LDA gives NbZrTa2Si2 [Fmm2] a cell volume per atom of 16.2 Å³/atom. r2SCAN gives V4Ni [C2/m] (under biaxial strain of +3% in the (001) plane) a cell volume per atom of 13.0 Å³/atom. PET-OMat-S (machine-learned potential) gives YZn2Ga [Amm2] a cell volume per atom of 18.7 Å³/atom. r²SCAN+rVV10 gives LiScSn2O6 [R3] (+1.2% strain applied along the [0001] axis) a cell volume per atom of 11.4 Å³/atom. LDA gives PbSnSeS [C2/m] a cell volume per atom of 25.0 Å³/atom. PET-OMAD-S (machine-learned potential) predicts that Ba3Te [C2/m] has a cell volume per atom of 55.5 Å³/atom. PBEsol predicts that Ca2WSe5 [C2] has a cell volume per atom of 28.7 Å³/atom. r2SCAN gives Ag2SiSe3 [Cmc21] a cell volume per atom of 24.7 Å³/atom. HSE06+D3(BJ) predicts that SiTe (silicon monotelluride) [Cmc21] has a cell volume per atom of 26.4 Å³/atom. HSE06 predicts that SrNiAuZn [R3m] has a cell volume per atom of 21.9 Å³/atom. PBEsol gives SrPtP2 [P2/m] a cell volume per atom of 21.1 Å³/atom. HSE06 predicts that Na2CaHfTe4 [P2/m] has a cell volume per atom of 30.6 Å³/atom. HSE06 predicts that ScInAl2N4 [C2/m] has a cell volume per atom of 10.0 Å³/atom. r2SCAN gives InGa3P3As [Amm2] (-1% uniaxial strain along [001]) a cell volume per atom of 22.1 Å³/atom. PBEsol gives Tl2HSeBr [P21/m] a cell volume per atom of 26.3 Å³/atom. r2SCAN predicts that TiAuIn [F-43m] has a cell volume per atom of 20.8 Å³/atom.